AM05 gives the (11-20) surface of hexagonal Cu2InSb (space group No. 187) (film thickness 6.3 Å) a workfunction of 4.45 eV.

GGA-PBE gives the (11-20) surface of EuGe2-type CaSi2 (film thickness 7.8 Å) a workfunction of 3.82 eV.